Calculated properties

bare a-InGaZnO4 surface, surface Zn atom (bonded to 2 O, and to Ru of the adsorbate; 0.9 Å below the adsorbate-free surface's top heavy atom) beside intact adsorbed Ru(EtCp)2, at a coverage of 0.86/nm² / PBEsol ΔSCF on r²SCAN+rVV10 geometries (remark: its lab check passed, but had no case like this; one small patch, and a learned potential made the glass; a bond of the surface opens) / core-level Zn 2p3/2 binding-energy shift (relative to the substrate's own line): 0.46 eV